When the wet-etch step in which HF in water breaks the In-N bond of the InN cluster model In(OH)F(H₂O)-NHIn(OH)₂(H₂O) (plus 3 explicit H2O, etchant conc. 1 M, route beginning with attachment of the incoming group to the metal) is calculated with B3LYP-D4/C-PCM (remark: this method missed its lab check; the metal has fewer neighbors than in many solids, so may react far more easily than its film; the metal may hold too few waters; ωB97M-V's barriers on metals are below measured ones; forms with a further bridge, which can be much lower, were left out), the Gibbs energy rise at 25 °C (between the two points that set ωB97M-V's barrier) is 67.8 kJ/mol. When the aqueous cleavage of the Si-Si bond of Si(OH)3-SiH2PH2 (a cluster model of phosphorus-doped silicon) by F⁻ (3 further explicit waters, etchant at 1 mol/L, associative path) is calculated with B3LYP-D4/C-PCM (remark: this method missed its lab check), the Gibbs energy rise at 25 °C (between the two points that set ωB97M-V's barrier) is 68.0 kJ/mol. We ran B3LYP-D4/C-PCM on the Ge-H cleavage reaction between F⁻(aq) and the Ge(GeH₃)(SiH₃)₂-H cluster model of SiGe (with 3 extra water molecules treated explicitly, 1 mol L⁻¹ etchant, direct pathway involving no adduct) (remark: this method missed its lab check; ωB97M-V's barriers for Ge and SiGe are far above those from measured etch rates) and found that its Gibbs energy rise at 25 °C (between the two points that set ωB97M-V's barrier) is 181.4 kJ/mol. We ran B3LYP-D4/C-PCM on the Si(CH₂SiH₃)(OH)₂-OSiH₃ cluster (modelling a low-k film or a silane monolayer) undergoing Si-O bond cleavage by HF₂⁻ in water (3 additional explicit H₂O, etchant at 1 mol L⁻¹, associative reaction path) (remark: this method missed its lab check) and found that its Gibbs energy rise at 25 °C (between the two points that set ωB97M-V's barrier) is 66.4 kJ/mol. We ran B3LYP-D4/C-PCM on HF₂⁻-mediated Si–N bond breaking with NH₄⁺ participation in the SiCN model compound Si(CH₃)(NH₂)₂-NHSiH₃ in water (associative mechanism, 3 additional explicit waters, preformed etchant complex at 1 mol/L) (remark: this method missed its lab check; probably overstates the barrier, as another protonated group would leave first; another path, with a much lower barrier, may be taken instead; ωB97M-V's Si-N barriers are far below those from measured etch rates) and found that its Gibbs energy rise at 25 °C (between the two points that set ωB97M-V's barrier) is 33.0 kJ/mol. When OH⁻ attack on a MoO₂(OH)-OMoO₂OH cluster representing MoO₃ with Mo–O bond rupture in aqueous medium (4 additional explicit water molecules, 1 M etchant, hydrolysis) is calculated with B3LYP-D4/C-PCM (remark: this method missed its lab check; the metal has fewer neighbors than in many solids, so may react far more easily than its film; the metal may hold too few waters; ωB97M-V's barriers on metals are below measured ones; forms with a further bridge, which can be much lower, were left out), the Gibbs energy rise at 25 °C (between the two points that set ωB97M-V's barrier) is 62.8 kJ/mol. When the aqueous oxidation of the Si-H bond of Si(SiH3)3-H (a cluster model of silicon) by H2O2 (2 further explicit waters, etchant at 1 mol/L, multistep oxidation) is calculated with B3LYP-D4/C-PCM (remark: this method missed its lab check), the Gibbs energy rise at 25 °C (between the two points that set ωB97M-V's barrier) is 134.5 kJ/mol. We ran B3LYP-D4/C-PCM on the aqueous cleavage of the Ge-O bond of Ge(OH)3-OGe(OH)3 (a cluster model of GeO2) by water (no further explicit waters, etchant at 1 mol/L, direct path with no adduct) (remark: this method missed its lab check) and found that its Gibbs energy rise at 25 °C (between the two points that set ωB97M-V's barrier) is 102.6 kJ/mol.